* orthorhombic LiSrBS<sub>3</sub> (Pnma, No. 62): r2SCAN+rVV10 magnetic moment 0.0 Bohr magnetons per atom
* W3Mo (Fm-3m): r2SCAN+rVV10 magnetic moment 0.0 Bohr magnetons per atom
* orthorhombic ZrPdAl (Amm2, No. 38): PBEsol (remark: the magnetic order is undecided) magnetic moment 0.1 Bohr magnetons per atom
* orthorhombic ordered Mg<sub>0.25</sub>Hg<sub>0.25</sub>Cd<sub>0.5</sub>S (Pmn2<sub>1</sub>, No. 31): r2SCAN+rVV10 magnetic moment 0.0 Bohr magnetons per atom
* Lu2O3 (Ia-3): r2SCAN magnetic moment 0.0 Bohr magnetons per atom
* orthorhombic CrAsO<sub>4</sub> (Pnma, No. 62): r2SCAN+rVV10 magnetic moment 0.0 Bohr magnetons per atom
* triclinic YBi<sub>7</sub>Zn<sub>16</sub>V<sub>8</sub>O<sub>48</sub> (P1, No. 1): r2SCAN magnetic moment 0.0 Bohr magnetons per atom
* orthorhombic Sc<sub>3</sub>NiSn<sub>2</sub> (Pnma, No. 62): r2SCAN (remark: the magnetic order is undecided) magnetic moment 0.1 Bohr magnetons per atom
* Sc3BiO (Pm-3m): r2SCANh (remark: the magnetic order is undecided) magnetic moment 0.7 Bohr magnetons per atom
* orthorhombic Mn<sub>3</sub>FeGe<sub>2</sub> (Ibam, No. 72): r2SCAN+rVV10 magnetic moment 0.0 Bohr magnetons per atom
* Ta5Nb2W5 (C2/m): r2SCAN magnetic moment 0.0 Bohr magnetons per atom
* tetragonal ScTi<sub>2</sub>Co<sub>3</sub> (P4/mmm, No. 123): r2SCAN magnetic moment 0.3 Bohr magnetons per atom
* K2 O8 Rb1 Sc1 V2 (P-3m1, #164): r2SCAN+rVV10 magnetic moment 0.0 Bohr magnetons per atom
* orthorhombic V<sub>2</sub>SiO<sub>4</sub> (Pnma, No. 62): r2SCAN (remark: the magnetic order is undecided) magnetic moment 0.0 Bohr magnetons per atom
* rhombohedral Zr<sub>3</sub>N<sub>2</sub> (R-3c, No. 167): r2SCAN+rVV10 magnetic moment 0.0 Bohr magnetons per atom
* BiAl(BO3)2 (R-3): HSE06 magnetic moment 0.0 Bohr magnetons per atom
* monoclinic Pd<sub>3</sub>Au<sub>2</sub> (P2<sub>1</sub>/m, No. 11): r2SCAN (remark: the magnetic order is undecided) magnetic moment 0.1 Bohr magnetons per atom
* triclinic K<sub>24</sub>Ag<sub>7</sub>MgF<sub>48</sub> (P-1, No. 2): r2SCAN (remark: the magnetic order is undecided) magnetic moment 0.2 Bohr magnetons per atom
* trigonal ordered MoSe<sub>0.5</sub>S<sub>1.5</sub> (P3m1, No. 156): r2SCAN+rVV10 magnetic moment 0.0 Bohr magnetons per atom
* rhombohedral Zn<sub>2</sub>CoTeO<sub>6</sub> (R3, No. 146): r2SCAN+U magnetic moment 0.0 Bohr magnetons per atom
* TiTa2C (Cmmm): r2SCAN+rVV10 magnetic moment 0.0 Bohr magnetons per atom
* tetragonal La<sub>2</sub>SnO (I-42d, No. 122): r2SCAN+rVV10 magnetic moment 0.0 Bohr magnetons per atom
* triclinic Ca<sub>16</sub>Zr<sub>15</sub>VO<sub>48</sub> (P-1, No. 2): r2SCAN0 (remark: the magnetic order is undecided) magnetic moment 0.0 Bohr magnetons per atom
* triclinic CuSn<sub>12</sub>Si<sub>16</sub>As<sub>3</sub> (P1, No. 1): r2SCAN magnetic moment 0.0 Bohr magnetons per atom
* monoclinic Mn<sub>5</sub>Co<sub>4</sub>Al<sub>9</sub> (C2/m, No. 12): r2SCAN magnetic moment 0.7 Bohr magnetons per atom
* Bi2InNbO7 (Imma): HSE06 magnetic moment 0.0 Bohr magnetons per atom
* tetragonal CeNiSb<sub>2</sub> (P4/nmm, No. 129): r2SCAN+rVV10 magnetic moment 0.0 Bohr magnetons per atom
* Hf2Zr2O (C2/m): r2SCAN magnetic moment 0.0 Bohr magnetons per atom
* Ca4Fe2O7 (Cmce): r2SCAN magnetic moment 0.0 Bohr magnetons per atom
* Ag4CdGe2S7 (Cc): r2SCAN+rVV10 magnetic moment 0.0 Bohr magnetons per atom
* monoclinic HfNb<sub>6</sub>Mo<sub>2</sub> (C2/m, No. 12): r2SCAN magnetic moment 0.0 Bohr magnetons per atom
* hexagonal Hf<sub>5</sub>CuPb<sub>3</sub> (P6<sub>3</sub>/mcm, No. 193): r2SCAN magnetic moment 0.0 Bohr magnetons per atom